We ran r2SCAN on Li4NCl [R-3m] and found that its crystal density is 1.71 g/cc and its signed distance to the hull of all other phases (positive above) is -8 meV/atom. When SnNbO$_{3}$Cl [Cc, monoclinic] is calculated with r2SCAN, the crystal density is 4.69 g/cc, the signed distance to the hull of all other phases (positive above) is 93 meV/atom and the atomisation energy per atom is 5.36 eV atom⁻¹.